Calculated properties

| crystal | space group | system | functional | remark | result |
|---|---|---|---|---|---|
| one excess K atom in amorphous carbon hydrogenated to 36 at.% H | - | charge +1, Fermi level at mid-gap, mean over cells' lowest sites | r2SCAN+rVV10 on r2SCAN geometries | not checked against measurements; the glass is a bond-switching model; the glass settled further in some cells | insertion energy relative to bulk K -0.61 eV; incorporation energy relative to an isolated K atom -1.52 eV |
| bond-switching model of amorphous SiO2 at normal density | - | one CO molecule, at one cell's lowest site, centred 3 Å from the nearest atom of the undisturbed glass, closest contact C to O 2.97 Å | r2SCAN on r2SCAN+rVV10 geometries | not checked against measurements; the glass is a bond-switching model | incorporation energy relative to the isolated gas species (negative if bound) -0.08 eV |
| hydrogenated amorphous carbon (a-C:H) with 36% H (modelled as C96H54) | - | one CO2 molecule, at one cell's lowest site, centred 2.05 Å from the nearest atom of the undisturbed glass, closest contact O to H 2.27 Å | PBE0-D3(BJ) on r2SCAN+rVV10 geometries | not checked against measurements; the glass is a bond-switching model; for the intact gas, which may also react with the glass | incorporation energy relative to the isolated gas species (negative if bound) 0.23 eV |
| molybdenum (Mo) | Im-3m | N_i center, most stable site, N next to 6 Mo, N taken from NH3 with release of H2 | r²SCAN | this method missed its lab check on heats of solution | solution energy without ZPE correction 1.57 eV; ZPE-corrected solution energy 1.15 eV |
| TaC | Fm-3m | F trapped at a vacancy of C, F next to 6 Ta and 12 C, including the vacancy's formation, F taken from F2 gas, removed C referred to the pure element | RPBE on rescaled r2SCAN geometries | not checked against measurements | solution energy without ZPE correction -1.08 eV; dissolution energy with r2SCAN zero-point correction -1.08 eV |
| titanium disilicide (TiSi2) | Fddd | In_Ti center | PBEsol on r2SCAN geometries | not checked against measurements | solution energy of In relative to bulk In and bulk Ti 4.29 eV |
| a-HfO2 | - | one Kr atom, at one cell's lowest site, centred 0.72 Å from the nearest atom of the undisturbed glass, closest contact Kr to O 2.62 Å | r2SCAN on r2SCAN+rVV10 geometries | not checked against measurements; a learned potential made the glass; bonds of the glass change | incorporation energy relative to the isolated gas species (negative if bound) 2.49 eV |
| nickel monosilicide (NiSi) | Pnma | Mo_Ni center, rich limits set by the pure elements or spontaneous vacancies, ignoring other compounds | r²SCAN | not checked against measurements | solution energy of Mo under Ni-rich conditions, relative to bulk Mo 1.51 eV; solution energy of Mo under Si-rich conditions, relative to bulk Mo 0.57 eV |
| TiN | Fm-3m | Mo on Ti's site | PBEsol on r2SCAN geometries | not checked against measurements | solution energy of Mo relative to bulk Mo and bulk Ti 3.01 eV |
| tungsten carbide (WC) | P-6m2 | Si_W center, rich limits set by the pure elements or spontaneous vacancies, ignoring other compounds | optB86b-vdW on r2SCAN geometries | not checked against measurements | solution energy of Si under W-rich conditions, relative to bulk Si 4.34 eV; solution energy of Si under C-rich conditions, relative to bulk Si 3.85 eV |
| vanadium aluminum carbide (V2AlC) | P63/mmc | Ru_i center | optB86b-vdW on r2SCAN geometries | not checked against measurements | E_sol(Ru) vs. bulk Ru 2.87 eV |
| tantalum disilicide (TaSi2) | P6222 | W_Ta center | r²SCAN | not checked against measurements | solution energy of W relative to bulk W and bulk Ta 0.73 eV |
| an extra Li atom in amorphous Si3N4 | - | charge +1, Fermi level at mid-gap, mean over cells' lowest sites | PBEsol on r2SCAN geometries | not checked against measurements; a learned potential made the glass; the guest binds to a flaw of the glass in some cells; the glass settled further in some cells | insertion energy relative to bulk Li -1.49 eV; incorporation energy relative to an isolated Li atom -3.17 eV |
| hafnium (Hf) | P63/mmc | O bound to a monovacancy, O next to 5 Hf, including the vacancy's formation, O taken from O2 gas | r²SCAN | not checked against measurements; a site further from the vacancy may bind it more | solution energy without ZPE correction -3.53 eV; ZPE-corrected solution energy -3.50 eV |
| amorphous GeSe2 with one added Mo atom | - | charge +1, Fermi level at mid-gap, mean over cells' lowest sites | r²SCAN | not checked against measurements; a learned potential made the glass; the guest binds to a flaw of the glass in some cells; the glass settled further in some cells | insertion energy relative to bulk Mo 0.12 eV; incorporation energy relative to an isolated Mo atom -5.50 eV |
| titanium trialuminide (TiAl3) | I4/mmm | bound C–vacancy pair, with the vacancy on the Al site,, the lowest of the inequivalent Al sites, C next to 2 Ti and 3 Al, including the vacancy's formation, C taken from CH4 with release of H2, removed Al referred to the pure element | RPBE on rescaled r2SCAN geometries | not checked against measurements | solution energy without ZPE correction 3.67 eV; dissolution energy with r2SCAN zero-point correction 3.13 eV |
| Si27C18O45H54 supercell representing low-k OSG (SiCOH) with 2 terminal methyls per 3 Si | - | one Ne atom, at one cell's lowest site, centred 2.84 Å from the nearest atom of the undisturbed glass, closest contact Ne to H 2.85 Å | rev-vdW-DF2 on r2SCAN+rVV10 geometries | not checked against measurements; the glass is a bond-switching model | incorporation energy relative to the isolated gas species (negative if bound) -0.11 eV |
| copper dialuminide (CuAl2) | I4/mcm | Na_Al center, rich limits set by the pure elements or spontaneous vacancies, ignoring other compounds | optB86b-vdW on r2SCAN geometries | not checked against measurements | solution energy of Na under Cu-rich conditions, relative to bulk Na 0.78 eV; solution energy of Na under Al-rich conditions, relative to bulk Na 1.02 eV |
| BPSG with an atomic ratio B:P:Si = 3:2:14 (modeled as Si28B6P4O75) | - | one N2 molecule, at one cell's lowest site, centred 3.06 Å from the nearest atom of the undisturbed glass, closest contact N to O 3.03 Å | r2SCAN+rVV10 | not checked against measurements; the glass is a bond-switching model | incorporation energy relative to the isolated gas species (negative if bound) -0.27 eV; E_sol(with ZPE) − E_sol(without ZPE) 0.03 eV |
| a-Si4O5N2 | - | one N2 molecule, at one cell's lowest site, centred 3.17 Å from the nearest atom of the undisturbed glass, closest contact N to O 3.05 Å | rev-vdW-DF2 on r2SCAN+rVV10 geometries | not checked against measurements; a learned potential made the glass | incorporation energy relative to the isolated gas species (negative if bound) -0.27 eV |
| tungsten mononitride (WN) | Pm-3m | H_i center, most stable site, H next to 6 W, H taken from H2 gas | RPBE on rescaled r2SCAN geometries | not checked against measurements | solution energy without ZPE correction 0.25 eV; dissolution energy with r2SCAN zero-point correction 0.26 eV |
| amorphous TiB2 with one added Rh atom | - | relaxed from the largest voids, mean over sites | r²SCAN | not checked against measurements; a learned potential made the glass; the glass settled further at some sites | insertion energy relative to bulk Rh -1.09 eV |
| nickel monoaluminide (NiAl) | Pm-3m | Ti_Al center | r²SCAN | not checked against measurements | solution energy of Ti relative to bulk Ti and bulk Al 0.43 eV |
| hydrogenated amorphous silicon nitride (SiN:H) with 20% H (modelled as Si44N62H26) | - | one Kr atom, at one cell's lowest site, centred 3.13 Å from the nearest atom of the undisturbed glass, closest contact Kr to H 3.13 Å | r2SCAN+rVV10 | not checked against measurements; the glass is a bond-switching model | incorporation energy relative to the isolated gas species (negative if bound) -0.39 eV; E_sol(with ZPE) − E_sol(without ZPE) 0.01 eV |